Task: estimate the r2SCAN-L result for a substitutional W impurity at the Zr site in ZrInSeS (space group No. 160) (1 out of 7) (remark: doubtful: the cells may differ in a second way, such as a distortion that only some of them made, so their differences needn't come from the stated change).
Answer: density of states within about 0.4 eV of the Fermi level 0.403 states/eV per atom

Task: estimate the GAM result for Sc$_3$CoIn (space group No. 194) (remark: doubtful: it includes the strain energy of another functional's geometry).
Answer: formation energy -0.03 eV per atom

Q: What does PET-OMat-S (machine-learned potential) give for V$_2$Al$_3$ (space group No. 213)?
A: The formation energy is -0.18 eV per atom.

Q: What does HSE06 give for SnCd$_3$Se$_4$ (space group No. 121)?
A: The density is 5.129 g/cm³, the mean distance to the nearest neighbour is 2.700 Å, the lattice constant a is 6.305 Å, the lattice constant c is 12.57 Å and the mean distance from Cd to its 4 nearest neighbours is 2.677 Å.

Task: estimate the optB88-vdW result for a substitutional Mg impurity at the Mn site in Mn$_2$Al (space group No. 139) (1 out of 18) (remark: doubtful: it includes the strain energy of another functional's geometry).
Answer: substitution energy 2.11 eV

Task: estimate the PET-OMat-S (machine-learned potential) result for a neutral Cu vacancy in NiCu$_2$Al$_4$ (space group No. 139) (28-site supercell, all Δμ = 0 relative to the elemental phases).
Answer: formation energy 0.38 eV

Task: estimate the GAM result for a (11-20) film of Rb3HCl2 (about 9 Å thick ({110} on the underlying cubic axes)).
Answer: calculated smallest direct gap 2.655 eV

Task: estimate the PBEsol result for a neutral C interstitial in LaAlGe (space group P-6m2) (24-atom cell).
Answer: density of states within about 0.4 eV of the Fermi level 0.343 states/eV per atom

Q: What does HSE06+D3(BJ) give for W$_2$SeTe$_3$ (space group No. 6)?
A: The calculated band gap is 0.00 eV.

Q: What does PBEsol give for the (100) surface of CuAsSe$_2$ (space group No. 33) (d$_{slab}$ = 11.4 Å)?
A: The electron affinity is 4.48 eV.

Task: estimate the HSE06 result for a substitutional Zr impurity at the Y site in YFeIn$_5$ (space group No. 47) (1 out of 4).
Answer: density of states within about 0.4 eV of the Fermi level 0.295 states/eV per atom, net spin moment of the cell 0.001 μB and largest spin moment on one atom 2.824 μB

Task: estimate the r2SCAN result for a substitutional Ru impurity at the Te site in β-TeO$_3$ (1 out of 8).
Answer: calculated gap between filled and empty levels 0.149 eV

Task: estimate the PET-OMat-S (machine-learned potential) result for LaScCu3Ni (space group P3m1).
Answer: bulk modulus 81 GPa

Task: estimate the r2SCAN result for CsKSr$_2$STe$_2$ (space group No. 8).
Answer: elastic Debye temperature 132.5 K

Task: estimate the PBEsol result for a neutral F interstitial in MgNi$_2$O$_4$ (space group No. 12) (28 atoms/cell).
Answer: largest shift of a host atom 0.239 Å

Task: estimate the HISS result for the (001) surface of SrIr$_4$Ga$_2$Ge$_4$ (space group No. 121) (d$_{slab}$ = 8.9 Å) (remark: doubtful: it includes the strain energy of another functional's geometry).
Answer: surface energy 2.01 J/m²

Q: What does r2SCAN give for a neutral Ti vacancy in TiIrAl$_3$ (space group No. 221) (30-site supercell, all Δμ = 0 relative to the elemental phases)?
A: The formation energy is -0.24 eV.

Task: estimate the HSE06 result for the (100) surface of CaPdAuGa$_2$ (space group No. 129) (d$_{slab}$ = 4.2 Å) (remark: doubtful).
Answer: density of states within about 0.2 eV of the Fermi level 0.282 states/eV per atom

Q: What does PBEsol give for a substitutional In impurity at the Ti site (6-fold site) in Ti$_2$Ni (space group No. 227) (1 out of 16)?
A: The substitution energy is 0.56 eV.

Q: What does DSH give for a neutral Te vacancy (site 3 of 3) in Ba$_2$CdTe$_3$ (space group No. 62) (48 atoms/cell)?
A: The calculated widest gap near the Fermi level is 2.144 eV and the calculated gap between filled and empty levels is 2.144 eV.

Q: What does r2SCAN give for the (010) surface of LaAuZn$_2$Si (space group No. 44) (d$_{slab}$ = 12.7 Å)?
A: The mean distance to the nearest neighbour is 2.618 Å, the distance between the film's outermost nuclei is 11.13 Å and the shortest distance between two atoms is 2.407 Å.

Task: estimate the HSE06+D3(BJ) result for SiGeSb2Se6 (space group R3).
Answer: formation energy -0.32 eV per atom

Task: estimate the HSE06 result for the (100) surface of BaCuBiAs (space group No. 129) (d$_{slab}$ = 10.9 Å).
Answer: work function 3.81 eV

Q: What does r2SCAN give for a neutral Au-on-Pd antisite (next to 2 Au and 10 Pd) in Pd7Au2 (space group P-31m) (27-atom cell, Au-rich)?
A: The formation energy is -0.25 eV.

Q: What does r2SCAN give for the (100) surface of CdSn4Te5 (space group I4/m) (19.7 Å film)?
A: The density of states within about 0.2 eV of the Fermi level is 0.082 states/eV per atom.

Q: What does PBEsol give for BaCa$_3$Au$_2$O$_4$Cl$_2$ (space group No. 6)?
A: The longitudinal speed of sound in a polycrystal is 3.870 km/s, the transverse speed of sound in a polycrystal is 1.895 km/s and the elastic Debye temperature is 233.5 K.

Q: What does r2SCAN+rVV10 give for the (10-10) surface of BaCuO2 (space group P3121) (16.3 Å film)?
A: The surface energy is 0.92 J/m².

Q: What does PBEsol give for BaMg2As2 (space group I4/mmm)?
A: The volume is 25.0 Å³ per atom.

Q: What does PET-MAD-S 1.6 (machine-learned potential) give for La6AlTe2 (space group P-62m)?
A: The volume is 32.5 Å³ per atom.

Q: What does HSE06 give for the (110) surface of Ti2RuRh (space group Fm-3m) (8.6 Å film)?
A: The work function is 4.56 eV.

Task: estimate the r2SCAN result for V$_4$Ni$_2$Pd (space group No. 65).
Answer: formation energy -0.12 eV per atom

Q: What does HSE06 give for the (001) surface of KFeCl$_4$ (space group No. 14) (d$_{slab}$ = 9.7 Å)?
A: The largest spin moment on one atom is 4.042 μB.